Computed values

Task: estimate the HSE06 result for C on O's site in monoclinic HfO2 (P21/c) (charge +1, spin 1/2, on the O site with 3 Hf at a mean 2.08 Å, about C1 symmetry, nucleus: O with 4 Hf at 2.12 to 2.24 Å, 2.68 Å from the atom with the most spin).
Answer: ¹⁷O A-tensor eigenvalue of smallest magnitude -3.64 MHz, intermediate-magnitude principal value of the ¹⁷O hyperfine tensor -3.79 MHz, largest-magnitude principal value of the ¹⁷O hyperfine tensor -9.78 MHz and core spin-polarisation contribution to A_iso(¹⁷O) 1.35 MHz

Task: estimate the HSE06 result for Ge on the Al site complexed with a H interstitial defect in corundum (aluminium oxide) (charge -1, spin 1/2, about C3 symmetry, nucleus: O with 3 Al at 1.83 to 1.91 Å and 1 Ge at 1.95 Å, 1.95 Å from the atom with the most spin, mean of 3 alike).
Answer: ¹⁷O A-tensor eigenvalue of smallest magnitude -45.0 MHz, intermediate-magnitude principal value of the ¹⁷O hyperfine tensor -45.3 MHz, largest-magnitude principal value of the ¹⁷O hyperfine tensor -79.3 MHz and core spin-polarisation contribution to A_iso(¹⁷O) 8.28 MHz

Task: estimate the HSE06 result for Be on the Si site in α-quartz silicon dioxide (P3221) (charge -1, spin 1/2, about C1 symmetry, nucleus: O with 2 Si at 1.62 Å, 2.66 Å from the atom with the most spin).
Answer: ¹⁷O A-tensor eigenvalue of smallest magnitude -5.60 MHz, intermediate-magnitude principal value of the ¹⁷O hyperfine tensor -5.81 MHz, largest-magnitude principal value of the ¹⁷O hyperfine tensor -11.7 MHz and core spin-polarisation contribution to A_iso(¹⁷O) 1.37 MHz